First-principles data

compound	case	theory	remark	result
InSb (F-43m) with N on 6.25% of the Sb sites (9.0×10²⁰ cm⁻³)	periodic array of neutral dopants, at the undoped r2SCAN+rVV10 lattice, no spin-orbit coupling	HSE06 on r2SCAN geometries	not checked against measurements; the doped cell's gap is inverted; the doped cell is a semimetal	doping-induced energy shift of the bottom level of the split CB edge manifold -0.800 eV; fraction of conduction-band-edge spectral weight in the lowest of the split levels 69 %; shift of the second-lowest split CBM level upon doping 1.457 eV; spectral weight (split conduction band edge, 2nd-lowest level) 25 %
Re-doped 2H-MoTe2 (P63/mmc, 12.5% of Mo sites substituted, 1.6×10²¹ cm⁻³)	bulk van der Waals crystal, ordered neutral dopants, lattice fixed at undoped-host r2SCAN+rVV10 values, mm2 (C2v) site, without spin-orbit coupling	HSE06 on r2SCAN+rVV10 geometries	not checked against measurements; another form is close in energy, and other methods may prefer it; the conduction band edge is ill-defined	doping-induced energy shift of the lowest sublevel of the split minority-spin conduction band minimum -0.125 eV; spectral weight w of the lowest-lying sublevel of the minority-spin conduction-band edge 41 %; change in energy with doping of the next-to-lowest level split from the bottom of the conduction band, for minority spin 0.025 eV; spectral weight of the next-to-lowest minority-spin level formed by the splitting of the bottom of the conduction band 47 %
Te-doped Si3Ge (P-4m2, 1.56% of Ge sites substituted, 1.9×10²⁰ cm⁻³)	ordered alloy, neutral dopants in a periodic supercell, undoped r2SCAN lattice parameters, without SOC	TASK on r2SCAN geometries	not checked against measurements; its carriers are neither clearly free nor bound; the conduction band edge is ill-defined	doping-induced energy shift of the bottom level of the split CB edge manifold -0.172 eV; fraction of conduction-band-edge spectral weight in the lowest of the split levels 81 %; shift of the second-lowest split CBM level upon doping 0.285 eV; spectral weight (split conduction band edge, 2nd-lowest level) 13 %
AlN (P63mc) with S on 1.39% of the N sites (6.7×10²⁰ cm⁻³)	periodic array of neutral dopants, at the undoped r2SCAN lattice, site symmetry m, no spin-orbit coupling	LAK on r2SCAN geometries	not checked against measurements	doping-induced shift of the lowest majority-spin CBM sublevel -1.375 eV; spectral weight of the lowest sublevel of the split conduction band edge (majority spin) 9 %; change in energy on doping of the second-lowest component of the split majority-spin conduction band edge 0.086 eV; share of spectral weight in the second-lowest sublevel of the split CBM, majority spin 87 %
Te-doped diamond (Fd-3m) with [Te] = 1.4×10²¹ cm⁻³ (0.781 at.% on C sites)	regular array of uncharged dopant atoms, r2SCAN-optimized cell of the undoped host, site point group 3m, spin-orbit effects omitted	LAK on r2SCAN geometries	not checked against measurements; another form is close in energy, and other methods may prefer it; the conduction band edge is ill-defined	doping-induced energy shift of the bottom level of the split CB edge manifold -0.786 eV; fraction of conduction-band-edge spectral weight in the lowest of the split levels 21 %; shift of the second-lowest split CBM level upon doping -0.079 eV; spectral weight (split conduction band edge, 2nd-lowest level) 51 %; dopant-induced energy shift of the third-lowest level arising from conduction-band-edge splitting 0.119 eV; spectral weight of the third-lowest split conduction-band-edge level 22 %
GaAlAs2 (P-4m2) at a substitutional Se doping level of 1.4×10²¹/cm³ (6.25% of As positions)	ordered alloy, neutral dopants in a periodic supercell, undoped r2SCAN lattice parameters, without SOC	LAK on r2SCAN geometries	not checked against measurements	doping-induced energy shift of the bottom level of the split CB edge manifold -0.175 eV; fraction of conduction-band-edge spectral weight in the lowest of the split levels 48 %; shift of the second-lowest split CBM level upon doping -0.062 eV; spectral weight (split conduction band edge, 2nd-lowest level) 50 %
AlN:C (P63mc, [C] = 3.0×10²¹ cm⁻³, 6.25% of Al sites)	supercell with periodic neutral dopants, lattice constants from r2SCAN for the undoped host, m site, no spin-orbit	TASK on r2SCAN geometries	not checked against measurements	doping-induced energy shift of the lowest sublevel of the split minority-spin conduction band minimum -0.323 eV; spectral weight w of the lowest-lying sublevel of the minority-spin conduction-band edge 53 %; change in energy with doping of the next-to-lowest level split from the bottom of the conduction band, for minority spin -0.027 eV; spectral weight of the next-to-lowest minority-spin level formed by the splitting of the bottom of the conduction band 20 %; change on doping of the energy of the third-lowest level split off the conduction band edge, minority-spin channel 0.838 eV; spectral weight of the third-lowest component of the split conduction band edge, spin minority 11 %
β-phase Ga2O3 (C2/m) at a doping level of 3.2×10²¹ cm⁻³ (Pb substituting for 8.33% of the Ga atoms)	uncharged dopants in a regular array, each next to 6 oxygen atoms, r2SCAN lattice as before doping, mirror-only site symmetry, SOC ignored	HSE06 on r2SCAN geometries	not checked against measurements; the conduction band edge is ill-defined	doping-induced shift of the lowest majority-spin CBM sublevel -2.138 eV; spectral weight of the lowest sublevel of the split conduction band edge (majority spin) 48 %; change in energy on doping of the second-lowest component of the split majority-spin conduction band edge 0.982 eV; share of spectral weight in the second-lowest sublevel of the split CBM, majority spin 48 %
Sb-substituted 2H-MoS2 (P63/mmc, 2.08% of S replaced, N_Sb = 7.7×10²⁰ cm⁻³)	bulk layered structure, periodically repeated neutral impurities, r2SCAN+rVV10 lattice of the pure host, spin-orbit coupling not included	TASK on r2SCAN+rVV10 geometries	not checked against measurements	doping-induced energy shift of the bottom level of the split CB edge manifold -0.015 eV; fraction of conduction-band-edge spectral weight in the lowest of the split levels 85 %; shift of the second-lowest split CBM level upon doping 0.084 eV; spectral weight (split conduction band edge, 2nd-lowest level) 8 %
Pmc21 MgZnO2 doped with 2.6×10^21 cm^-3 Sb on Zn sites (12.5% substitution)	chemically ordered alloy, neutral supercell dopants, host r2SCAN lattice constants, m site symmetry, SOC neglected	TASK on r2SCAN geometries	not checked against measurements; the host is distorted throughout the cell; another form is close in energy, and other methods may prefer it; the conduction band edge is ill-defined	doping-induced energy shift of the lowest sublevel of the split minority-spin conduction band minimum -2.790 eV; spectral weight w of the lowest-lying sublevel of the minority-spin conduction-band edge 32 %; change in energy with doping of the next-to-lowest level split from the bottom of the conduction band, for minority spin 0.800 eV; spectral weight of the next-to-lowest minority-spin level formed by the splitting of the bottom of the conduction band 64 %
Pmc21 MgZnO2 doped with 1.3×10^21 cm^-3 Ta on Mg sites (6.25% substitution)	ordered alloy, periodic array of neutral dopants, at the undoped r2SCAN lattice, site symmetry 1, no spin-orbit coupling	TASK on r2SCAN geometries	not checked against measurements; another form is close in energy, and other methods may prefer it	doping-induced energy shift of the bottom level of the split CB edge manifold -1.601 eV; fraction of conduction-band-edge spectral weight in the lowest of the split levels 26 %; shift of the second-lowest split CBM level upon doping 0.247 eV; spectral weight (split conduction band edge, 2nd-lowest level) 66 %
heavily vanadium-doped 3C-SiC (F-43m, doping concentration 3.0×10²¹ cm⁻³, 6.25% Si-site substitution)	regular array of uncharged dopant atoms, r2SCAN-optimized cell of the undoped host, site point group -42m, spin-orbit effects omitted	LAK on r2SCAN geometries	not checked against measurements; another form is close in energy, and other methods may prefer it	doping-induced shift of the lowest majority-spin CBM sublevel -0.071 eV; spectral weight of the lowest sublevel of the split conduction band edge (majority spin) 81 %; change in energy on doping of the second-lowest component of the split majority-spin conduction band edge 1.839 eV; share of spectral weight in the second-lowest sublevel of the split CBM, majority spin 8 %
GaN (P63mc) with Pb on 1.39% of the Ga sites (6.1×10²⁰ cm⁻³)	periodic array of neutral dopants, at the undoped r2SCAN lattice, no spin-orbit coupling	LAK on r2SCAN geometries	not checked against measurements; the conduction band edge is ill-defined	doping-induced shift of the lowest majority-spin CBM sublevel -0.870 eV; spectral weight of the lowest sublevel of the split conduction band edge (majority spin) 29 %; change in energy on doping of the second-lowest component of the split majority-spin conduction band edge 0.238 eV; share of spectral weight in the second-lowest sublevel of the split CBM, majority spin 70 %
crystalline silicon (Fd-3m) with 7.7×10²⁰ cm⁻³ of sulfur impurities occupying 1.56% of the lattice sites	periodic dopants in the neutral charge state, lattice vectors of the r2SCAN-relaxed undoped host, spin-orbit effects omitted	TASK on r2SCAN geometries	not checked against measurements; its carriers are neither clearly free nor bound; the conduction band edge is ill-defined	doping-induced energy shift of the bottom level of the split CB edge manifold -0.285 eV; fraction of conduction-band-edge spectral weight in the lowest of the split levels 51 %; shift of the second-lowest split CBM level upon doping -0.008 eV; spectral weight (split conduction band edge, 2nd-lowest level) 19 %; dopant-induced energy shift of the third-lowest level arising from conduction-band-edge splitting 0.284 eV; spectral weight of the third-lowest split conduction-band-edge level 27 %